Calculated properties

PtZrSi (#62), (001) biaxial strain, ε = +3% by DFT (PBEsol) (remark: without LO-TO splitting) => highest Γ-point phonon frequency 373 cm-1
PtHfSe4 (#10), at 8 gigapascals by PBE+D3(BJ) => maximum first-shell Pt–neighbour separation r_max 2.616 Å, change in cell volume -13.20 %
ordered W0.5Mo0.5SeTe (#156) by optB88-vdW => calculated lowest direct band-gap energy E_dir 0.993 eV
B1 lead monotelluride by revTPSS => isotropic Poisson ratio (VRH) 0.252, aggregate compressional wave velocity VP 3.063 km s⁻¹, transverse wave speed cT in a polycrystalline solid 1.763 km s⁻¹, θD from the mean sound velocity 179.7 K [measured: Poisson's ratio 0.28 (300 K, from measured sound speeds, ultrasonic pulse-echo), longitudinal speed of sound 2900 m/s (NaCl type), transverse speed of sound 1600 m/s (NaCl type), Debye temperature 129 K (from fit of thermal expansion V(T), neutron powder diffraction)]
LaAs (lanthanum monoarsenide) (#194), NiAs-type starting geometry by DFT (PBEsol) => density 6.024 g/cc, average nearest-neighbor distance 3.093 Å, unit cell dimension a 4.258 Å, lattice constant c 7.506 Å, min. NN distance for La 3.093 Å
As2Se3, sheet, +1.2% uniaxial strain in its plane, at right angles to a shortest lattice vector by DFT (PBE) => electron affinity χ 4.5 eV
AlNb2C MAX phase, (11-20) biaxial strain, ε = -3% by MACE-MPA-0 (machine-learned potential) => strain energy 23.39 meV atom⁻¹, average in-plane normal stress (+ tensile, − compressive) -8.794 GPa
TiVHfO6 (#156), at 15 gigapascals by DFT-LDA => unit cell dimension a 3.370 Å, lattice constant c 8.057 Å, density 7.824 g/cc, average nearest-neighbor distance 1.991 Å, shortest bond length from V to its first coordination sphere 1.903 Å, maximum first-shell V–neighbour separation r_max 2.027 Å
Pt8Ni5Fe3 (#38) by DFT (PBEsol) => average volume per atom 13 Å³/atom
In6P3As2Sb (P3m1) by rSCAN => average volume per atom 28 Å³/atom
GeSi7 (P-4m2), -1% biaxial strain in the (001) plane by DFT (PBE) (remark: without LO-TO splitting) => highest Γ-point phonon frequency 500 cm-1
Hf5CN4 (#166) by DFT (PBE) => average volume per atom 12 Å³/atom
MoSiAs (#129) by MACE-MPA-0 (machine-learned potential) (remark: without LO-TO splitting) => highest Γ-point phonon frequency 349 cm-1
ordered BiSbS1.5Te1.5 (#160), (001) biaxial strain, ε = +3% by r2SCAN+D3(BJ) => effective mass of electrons 0.23 m_e
In2BaSiGe (#107) by SevenNet-0 (machine-learned potential) => average volume per atom 27 Å³/atom
AlB2As3 (P-6m2), at 1 GPa by PBE+D3(BJ) => unit cell dimension a 3.376 Å, lattice constant c 20.85 Å, density 4.412 g/cc, average nearest-neighbor distance 2.090 Å, shortest bond length from As to its first coordination sphere 1.949 Å, maximum first-shell As–neighbour separation r_max 2.494 Å